First-principles data

| formula | space group | functional | result |
|---|---|---|---|
| Zr₂Nb₂Rh | #139 | r2SCAN | signed spin polarisation of the current (majority +, minority −) 0.00 %; smallest unscreened plasma frequency for any polarisation direction 3.02 eV; max. eigenvalue of the ω_p tensor 5.19 eV; resistivity scaling figure of merit ρ_0 × λ 10.0 10⁻¹⁶ Ω m²; resistivity–mean free path product along the most favorable axis 7.9 10⁻¹⁶ Ω m²; highest ρλ among the transport axes 21.7 10⁻¹⁶ Ω m² |
| Cd₂Ge₂As₃P | #5 | r²SCAN+rVV10 | formation enthalpy -0.14 eV atom⁻¹ |
| KAg₂SbSe₄ | #40 | r²SCAN+rVV10 | density ρ 5.08 g/cm³; energy above the convex hull of competing phases 97 meV per atom; atomisation energy per atom 2.97 eV atom⁻¹ |
| HoPdAl | Pnma | r²SCAN, from the Fermi surface | average plasma frequency ω_p 3.64 eV |